Calculations on gaseous In(OH) (name: hydroxoindium) with binary-encounter-Bethe (BEB) theory on G0W0 levels//ωB97X-D3(BJ) (remark: not checked against measurements) yield an ionization rate constant Kiz for Maxwellian electrons at Te = 2 eV of 2.9e-16 m³/s, an ionization rate constant Kiz for Maxwellian electrons at Te = 3 eV of 2e-15 m³/s, an ionization rate constant Kiz for Maxwellian electrons at Te = 5 eV of 1.1e-14 m³/s and an ionization rate constant Kiz for Maxwellian electrons at Te = 10 eV of 4.9e-14 m³/s. With binary-encounter-Bethe (BEB) theory on Hartree-Fock orbitals with an ωB97M-V threshold, we obtain for gaseous AuCl2 (name: gold dichloride) (remark: not checked against measurements) an ionization rate constant Kiz for Maxwellian electrons at Te = 2 eV of 1.4e-16 m³/s. With binary-encounter-Bethe (BEB) theory on G0W0 levels//ωB97X-D3(BJ), we obtain for gaseous SnMe2(CF3) (name: dimethyl(trifluoromethyl)tin) (remark: not checked against measurements) an ionization rate constant Kiz for Maxwellian electrons at Te = 2 eV of 3.8e-16 m³/s, an ionization rate constant Kiz for Maxwellian electrons at Te = 3 eV of 2.8e-15 m³/s, an ionization rate constant Kiz for Maxwellian electrons at Te = 5 eV of 1.8e-14 m³/s and an ionization rate constant Kiz for Maxwellian electrons at Te = 10 eV of 9.6e-14 m³/s. With binary-encounter-Bethe (BEB) theory on G0W0 levels//ωB97X-D3(BJ), we obtain for gaseous TaF4(SMe) (name: tetrafluoro(methanethiolato)tantalum) (remark: not checked against measurements) an ionization rate constant Kiz for Maxwellian electrons at Te = 2 eV of 1.9e-16 m³/s, an ionization rate constant Kiz for Maxwellian electrons at Te = 3 eV of 1.8e-15 m³/s, an ionization rate constant Kiz for Maxwellian electrons at Te = 5 eV of 1.4e-14 m³/s and an ionization rate constant Kiz for Maxwellian electrons at Te = 10 eV of 8.3e-14 m³/s.